We ran r2SCAN meta-GGA on NiZrHf2 (space group Pnma) and found that its density of states within about 0.4 eV of the Fermi level is 0.929 states/eV per atom.

When the point defect Ag_Rh[0] in AgRh2Se4 (space group I41/amd) (supercell size: 28 atoms, reference: pure elements) is calculated with r2SCAN meta-GGA, the defect formation energy is 1.92 eV.

We ran r2SCAN+rVV10 on a 2D sheet of Mn2NbS6 (space group C2/m) (2L) and found that its work function is 5.54 eV.

When the point defect Co_i[0] in In5CoYb (space group P4/mmm) (supercell size: 28 atoms) is calculated with HSE06 hybrid DFT, the spin polarisation near the Fermi level is -1.34 % and the largest spin moment on one atom is 1.831 μB.

We ran PET-MAD-S 1.6 (machine-learned potential) on Cd3BeSe4 (space group P-43m) and found that its longitudinal speed of sound in a polycrystal is 3.909 km/s, its transverse speed of sound in a polycrystal is 1.984 km/s and its elastic Debye temperature is 225.3 K.

When Sn2Ge2RuP4 (space group P1) is calculated with HSE06 hybrid DFT, the volume is 19.8 Å³ per atom.

We ran BEEF-vdW on SmPdZn (space group P-62m) and found that its volume is 22.2 Å³ per atom.

When a neutral Cu interstitial in MgTe (space group P42/mnm) (32-atom cell, Mg-rich) is calculated with r2SCAN+SOC (remark: doubtful: it includes the strain energy of another functional's geometry), the defect formation energy is 2.51 eV.

We ran WC on a (100) film of PdCu8 (about 12 Å thick ({110} on the underlying cubic axes)) (remark: doubtful) and found that its density of states within about 0.2 eV of the Fermi level is 0.333 states/eV per atom.

When a (100)-oriented surface of VTiO4 (space group Pmma) (5.7 Å thick film) is calculated with DFT (PBEsol), the work function is 4.57 eV.

We ran HSE06 hybrid DFT on Ga3Zn6Au3Sr2Ba (space group Fmm2) and found that its computed band gap is 0.00 eV.

When TiCo7Al8 (space group Fd-3m) (far pair) is calculated with DFT-LDA, the density of states within about 0.4 eV of the Fermi level is 0.682 states/eV per atom, the spin polarisation near the Fermi level is 15.93 %, the net spin moment of the cell is 3.774 μB and the largest spin moment on one atom is 0.732 μB.